Computed values

monoclinic Tl$_3$SrBiTe$_4$ (No. 8) by HSE06 with spin-orbit coupling -> excess of the least direct gap over the band gap by HSE06 with spin-orbit coupling 0.07 eV, narrowing of HSE06's band gap by spin-orbit coupling 0.66 eV
tetragonal Li$_2$HgSiTe$_4$ (No. 82) by HSE06 with spin-orbit coupling -> excess of the least direct gap over the band gap by HSE06 with spin-orbit coupling 0.13 eV, narrowing of HSE06's band gap by spin-orbit coupling 0.31 eV
rhombohedral Na$_3$PbS (No. 166) by HSE06 with spin-orbit coupling -> excess of the least direct gap over the band gap by HSE06 with spin-orbit coupling 0.14 eV, narrowing of HSE06's band gap by spin-orbit coupling -0.51 eV, band gap by HSE06 without spin-orbit coupling 0.00 eV
BiBr (P-3m1) by HSE06 with spin-orbit coupling -> excess of the least direct gap over the band gap by HSE06 with spin-orbit coupling 0.24 eV, narrowing of HSE06's band gap by spin-orbit coupling -0.96 eV, band gap by HSE06 without spin-orbit coupling 0.00 eV
ZnIn2As2Te (Pmn21) by HSE06 with spin-orbit coupling -> excess of the least direct gap over the band gap by HSE06 with spin-orbit coupling 0.00 eV, narrowing of HSE06's band gap by spin-orbit coupling 0.16 eV
monoclinic Fr$_4$Sr$_3$CaBi$_4$ (No. 6) by HSE06 with spin-orbit coupling -> excess of the least direct gap over the band gap by HSE06 with spin-orbit coupling 0.00 eV, narrowing of HSE06's band gap by spin-orbit coupling 0.44 eV
tetragonal CuGaGe$_2$As$_4$ (No. 82) by HSE06 with spin-orbit coupling -> excess of the least direct gap over the band gap by HSE06 with spin-orbit coupling 0.00 eV, narrowing of HSE06's band gap by spin-orbit coupling 0.08 eV